DFT results

- Ni3Gd4C5(201) surface [C2/m]: DFT-r2SCAN (remark: on (201), next to Gd and Ni) final-state energy for H2 dissociation onto adjacent sites (r2SCAN) -1.07 eV
- Zr2Y2N3 [Cm]: DFT-r2SCAN shear modulus μ 105 GPa, elastic modulus 258 GPa
- MoZrP [P-62m]: DFT-r2SCAN elongation of the equilibrium crystal habit 1, flatness of the Wulff construction 1.02, area fraction of the dominant facet family in the Wulff shape 49.7 %, Wulff-averaged surface energy 2.32 J m-2, formation energy of a 5-nanometer particle -0.785 eV atom⁻¹, Wulff crystal sphericity 0.96
- InSc3S(203) surface [Pnma]: r2SCAN+rVV10 surface formation energy 1.40 J m-2
- CuMg2GaSe4 [I-42m]: DFT-r2SCAN high-frequency dielectric constant ε_∞ (r2SCAN) 6.13
- CoWB(210) surface [Pnma]: DFT-r2SCAN (remark: on (210), O next to W, H to B and W) final-state energy for H2O dissociation onto adjacent sites (r2SCAN) -1.64 eV
- Ir6Y17TlO36 [P1], no spin: r2SCANh heat of formation -2.95 eV atom⁻¹
- AlRh2Er2(001) surface [Immm]: RPBE C adsorption energy (RPBE) 2.60 eV
- Ga2Ba2O5(100) surface [Pbca]: DFT-r2SCAN E_ads(O) with this run's functional 2.76 eV
- RuPb15K8Cs8Cl48 [P-1]: r2SCAN+rVV10 atomic volume 32.0 Å³ per atom
- Ti2MgO4 [R3m]: DFT-r2SCAN atomic volume 10.9 Å³ per atom
- monoclinic Sr2SiO4: G0W0@r2SCAN, before the exciton calculated E_g (G0W0, no excitonic correction) 7.50 eV